First-principles data

According to vdW-DF, tetragonal Fe2Sr2Ca3BaO12 (P-4) (remark: doubtful: it includes the strain energy of another functional's geometry) has an E_form of -2.31 eV per atom.

At the r2SCAN level, Sr_Ca in hexagonal Ga2Co3Ca (P6/mmm) (1-in-6 replacement) shows a density of states within about 0.4 eV of the Fermi energy of 0.635 states/eV per atom, an electron spin polarization in an energy window around EF of -44.30 %, a M_tot per cell of 26.12 μ_B and a largest on-site spin moment of 1.722 μ_B.

At the PBEsol level, Ar_i^{0} in tetragonal IrThSi3 (I4mm) (-2% biaxial epitaxial strain on (001) (ordered-phase indexing), 25-atom simulation cell) shows a maximum host-atom displacement of 0.386 angstrom.

According to PBEsol, a (11-20) film of GdCuO2 (about 7 Å thick (on the ordered crystal's own axes), with Ga for the outermost Gd) has an average nearest-neighbour interatomic distance of 1.896 angstrom, an out-of-plane distance between the outermost atoms of 4.892 angstrom and a distance from a substituted site to the nearest host atom in the film of 1.886 angstrom.

According to r2SCAN, P substituting for S (site 2 of 2) in Cu2B2S3Se (C2) (1 in 12) has a unit-cell parameter a of 10.45 angstrom, a cell length b of 5.006 angstrom, a length of lattice vector c of 5.138 angstrom, an average distance from the impurity site to the 2 nearest atoms of 1.955 angstrom and a change in cell volume per atom of 0.286 %.

According to PBEsol, a (11-20) slab of trigonal AlIn3N3P (P3m1) (5.3 Å thick film) has a surface energy per unit area of 0.86 J/m2.

According to r2SCAN, a (010) slab of orthorhombic NiLa5Te2 (Pbam) (6.3 Å thick film) has an average nearest-neighbour interatomic distance of 2.937 angstrom, a geometric slab thickness excluding atomic radii of 4.610 angstrom and a smallest interatomic separation of 2.574 angstrom.

At the PBEsol level, O_N (site 1 of 5) in rhombohedral Al2InScN4 (R-3m) (doped with 12.5% oxygen) shows a computed largest Eg near the Fermi energy of 0.233 eV and a computed energy of the lowest unoccupied state relative to the highest occupied state of 0.000 eV.

According to PBEsol, the (10-10) surface of ScCo2 (P63/mmc) (12.4 Å film) has a density of states within about 0.2 eV of the Fermi energy of 1.323 states/eV per atom, an electron spin polarization in an energy window around EF of -47.73 % and a largest on-site spin moment of 1.246 μ_B.

At the evGW0@r2SCAN level, tetragonal SnCs2Cl4Br2 (I4/mmm) shows a computed energy of the lowest unoccupied state relative to the highest occupied state of 5.007 eV.

According to HISS, a (100) film of FeCo2Pt (about 7 Å thick, with Cu for the outermost Fe) (remark: doubtful) has a WF of 4.38 eV.

At the r2SCAN level, Va_Ge^{0} (next to 1 Ge and 4 Ru) in tetragonal RhRu3La2Ge4 (P-4m2) (30 atoms per supercell) shows an average outward movement of the atoms coordinating the defect site of -0.146 angstrom and a maximum host-atom displacement of 0.205 angstrom.

At the r2SCAN level, a (001)-oriented slab of Ag2Pd3Pt (~8 Å thick, indexed on the ordered crystal's axes) shows a computed energy band gap of 0.00 eV.

According to PET-OMat-S (machine-learned potential), Ti_Sb (next to 6 Te) in trigonal GeSb4STe6 (P-3m1) (1-in-16 replacement) (remark: doubtful: it includes the strain energy of another functional's geometry) has a ΔE_sub of -1.32 eV.

At the r2SCAN level, Gd3Ag3Si2Ge (P-62m) shows an elastic modulus C13 of 65.97 GPa, an elastic modulus C33 of 154.4 GPa, an elastic modulus C44 of 66.79 GPa, a maximum zone-centre vibrational frequency of the computational cell of 277.9 cm⁻¹, a largest on-site spin moment of 7.092 μ_B and an enthalpy of mixing ΔH_mix from the P-62m end members GdAgSi and GdAgGe of 1.326 meV atom⁻¹.

At the BEEF-vdW level, a (100) slab of orthorhombic VRb2Cl3F (Immm) (10.5 Å thick film) (remark: not the ground state; doubtful: it includes the strain energy of another functional's geometry) shows a surface energy per unit area of 0.33 J/m2.